Within r2SCAN, TiHfCAs (space group P6$_3$mc, No. 186) is found to have an elastic modulus c$_{11}$ of 267 GPa, an elastic modulus c$_{12}$ of 106 GPa, an elastic modulus c$_{13}$ of 134 GPa, an elastic modulus c$_{33}$ of 323 GPa and an elastic modulus c$_{44}$ of 154 GPa.

Within r2SCAN, VP$_2$ (space group C2/m, No. 12) is found to have an elastic modulus c$_{46}$ of 17.4 GPa.

Pd$_4$Ge (space group P$\bar{1}$, No. 2) was studied in r2SCAN, where its elastic modulus c$_{45}$ equals -1.3 GPa, its elastic modulus c$_{46}$ equals 10.8 GPa and its elastic modulus c$_{56}$ equals -2.4 GPa.

Within r2SCAN, KYC$_2$O$_6$ (space group C2/c, No. 15) is found to have an elastic modulus c$_{44}$ of 14.6 GPa, an elastic modulus c$_{55}$ of 27.1 GPa, an elastic modulus c$_{66}$ of 68.7 GPa, an elastic modulus c$_{15}$ of 6.2 GPa, an elastic modulus c$_{25}$ of -7.4 GPa and an elastic modulus c$_{35}$ of 4.9 GPa.